Task: estimate the DFT (PBEsol) result for ordered Hg0.75Zn0.25Se0.25Te0.75 (No. 160).
Answer: lowest ω_opt(Γ) (< 0 if imaginary) 18.76 cm⁻¹

Q: What does r2SCAN meta-GGA give for Fe2Sr2OSe2F2 (No. 139) (at p = 4 GPa)?
A: The lowest ω_opt(Γ) (< 0 if imaginary) is 83.47 cm⁻¹.

Task: estimate the r²SCAN+D3(BJ) result for CdI2-type VTe2 (+2.25% shear deformation between [1-100] and [11-20]).
Answer: lowest ω_opt(Γ) (< 0 if imaginary) 102.4 cm⁻¹

Task: estimate the vdW-DF2 result for 1T-PdS2 (No. 164).
Answer: lowest ω_opt(Γ) (< 0 if imaginary) 221.0 cm⁻¹